Computed values

We ran MACE-MPA-0 (machine-learned potential) on Pb substituting for Sb in Pt2Bi3Sb in R-3 (1 in 4) and found that its ΔE_sub is 0.44 eV.

We ran DFT (PBEsol) on an Ag atom occupying a Mg lattice site (7-fold site) in α-Mg3Sb2 (1 of 18 replaced) and found that its ΔE_sub is 0.93 eV.

We ran PET-OMAD-S (machine-learned potential) on Mg substituting for In (12-fold site) in In3Ga2 in I4/mmm (1 in 15) and found that its ΔE_sub is -0.19 eV.

When a Nb atom occupying a W lattice site in cubic double perovskite Ba2MgWO6 (1 of 4 replaced) is calculated with PW91 (remark: doubtful: it includes the strain energy of another functional's geometry), the ΔE_sub is 0.47 eV.

When a Mn atom occupying a Si lattice site in Ge4 Si1 in #119 (1 of 6 replaced) is calculated with DFT (r2SCAN), the ΔE_sub is 1.39 eV.

When Se substituting for P in Al2PAs in R3m (1 in 7) is calculated with DFT (PBEsol), the ΔE_sub is 0.52 eV.

When a Ta atom occupying a W lattice site (site 1 of 2) in C2 Si1 W1 in #156 (1 of 8 replaced) is calculated with SevenNet-l3i5 (machine-learned potential), the ΔE_sub is -0.67 eV.

We ran rev-vdW-DF2 on a Sb atom occupying a Ta lattice site in Mo1 Se4 Ta1 in #187 (1 of 4 replaced) and found that its ΔE_sub is 3.71 eV.

When a Ge atom occupying a B lattice site in w-BN (1 of 18 replaced) is calculated with DFT (LDA) (remark: doubtful: it includes the strain energy of another functional's geometry), the ΔE_sub is 8.93 eV.

We ran SevenNet-l3i5 (machine-learned potential) on substitutional Pd in fcc Ni (1 of 27 replaced) and found that its ΔE_sub is 0.20 eV.

We ran DFT (r2SCAN) on Cu substituting for Pt in Pt in Fm-3m (1 in 27) and found that its ΔE_sub is -0.56 eV.

When an Al atom occupying a Si lattice site (10-fold site) in Co1 Ni1 Si4 in #59 (1 of 16 replaced) is calculated with DFT (PBEsol), the ΔE_sub is 0.02 eV.

We ran vdW-DF-C09 on a Nb atom occupying a Re lattice site in cubic ReO3 (1 of 8 replaced) (remark: doubtful: it includes the strain energy of another functional's geometry) and found that its ΔE_sub is -2.93 eV.

When a Zn atom occupying a Hg lattice site (next to 1 Se and 3 Te) in Hg2 Se1 Te1 in #160 (1 of 14 replaced) is calculated with DFT (PBEsol), the ΔE_sub is -0.69 eV.

When a Bi atom occupying a Ge lattice site in Ge1 S1 Sn1 Te1 in #160 (1 of 7 replaced) is calculated with PET-OMAD-S (machine-learned potential) (remark: doubtful: it includes the strain energy of another functional's geometry), the ΔE_sub is 0.11 eV.

We ran DFT (LDA) on substitutional Mg in hexagonal close-packed Al (1 of 48 replaced) (remark: doubtful: it includes the strain energy of another functional's geometry) and found that its ΔE_sub is 0.13 eV.

We ran DFT (PBE) on a Sc atom occupying a Ti lattice site (site 1 of 2) in Ba2 O9 Sr1 Ti3 in #6 (1 of 6 replaced) and found that its ΔE_sub is 1.34 eV.

We ran PET-OMAD-S (machine-learned potential) on N substituting for C (site 1 of 3) in ZrTa5C6 in P-3m1 (1 in 24) and found that its ΔE_sub is -1.14 eV.

When Zn substituting for Si (site 1 of 5) in W4GeSi7 in Amm2 (1 in 21) is calculated with DFT (PBEsol), the ΔE_sub is 0.94 eV.

When a Mn atom occupying a Cd lattice site in cubic CdTe (1 of 16 replaced) is calculated with SevenNet-0 (machine-learned potential), the ΔE_sub is 0.71 eV.

We ran DFT (PBE) on a Ge atom occupying a P lattice site in a sheet of Mn1 P1 Te3 (1 of 6 replaced) and found that its ΔE_sub is -0.61 eV.

We ran DFT (PBEsol) on a Sb atom occupying a Ge lattice site (next to 3 Co and 6 Ti) in Co3 Ge2 Si1 Ti3 in #143 (1 of 6 replaced) and found that its ΔE_sub is 0.92 eV.

We ran DFT (PBE) on a Zr atom occupying a Ti lattice site (6-fold site) in As2 C1 Nb1 Ti2 in #156 (1 of 8 replaced) (remark: doubtful: it includes the strain energy of another functional's geometry) and found that its ΔE_sub is -0.08 eV.

We ran PET-OMat-S (machine-learned potential) on a Pb atom occupying an In lattice site (site 3 of 3) in In3 O6 Sc1 in #146 (1 of 12 replaced) and found that its ΔE_sub is 2.18 eV.

When an As atom occupying a Se lattice site (site 4 of 4) in Mo4 S3 Se4 Te1 in #6 (1 of 8 replaced) is calculated with DFT (PBE) (remark: doubtful: it includes the strain energy of another functional's geometry), the ΔE_sub is 1.42 eV.

When Ru substituting for Tc in Tc in Fm-3m (1 in 27) is calculated with PET-OMat-S (machine-learned potential), the ΔE_sub is 0.01 eV.

When a Cd atom occupying an Al lattice site in Al1 Cu1 in #166 (1 of 16 replaced) is calculated with DFT (r2SCAN) (remark: doubtful: it includes the strain energy of another functional's geometry), the ΔE_sub is 0.91 eV.

When a Ti atom occupying a Zr lattice site in C2 Hf1 Zr1 in #123 (1 of 8 replaced) is calculated with DFT (PBEsol), the ΔE_sub is 0.43 eV.

When a La atom occupying a Lu lattice site (13-fold site) in Lu8 Te1 in #189 (1 of 24 replaced) is calculated with DFT (PBE), the ΔE_sub is 0.23 eV.

We ran revTPSS on Ge substituting for Sb in Ga2AsSb in P3m1 (1 in 9) (remark: doubtful: it includes the strain energy of another functional's geometry) and found that its ΔE_sub is 0.30 eV.

When a Se atom occupying a S lattice site in Mn1 S1 in #166 (1 of 14 replaced) is calculated with RPBE (remark: doubtful: it includes the strain energy of another functional's geometry), the ΔE_sub is 0.36 eV.

When a P atom occupying a Ge lattice site in Ge2 Si1 Sn1 in #115 (1 of 16 replaced) is calculated with DFT (r2SCAN), the ΔE_sub is 0.44 eV.